Computed values

Formula; Symmetry; System; Theory; Result; measured
CoAgCu2; P-6m2; (11-20) surface, 5.2 Å film; DFT (r2SCAN); calculated Eg 0.0 eV; -
rock-salt NiH; -; -; DFT (PBEsol); formation energy per atom -0.1 eV atom⁻¹; formation enthalpy -4.4 kJ/mol
In₃P₂As; Pmm2, #25; point defect In_{As}⁰, supercell size: 24 atoms, reference: pure elements; DFT (r2SCAN); formation energy E_f 2.5 eV; -
InGaS2; Pmn21; (100) surface, 9.4 Å film; WC; E_vac − E_CBM 4.4 eV; -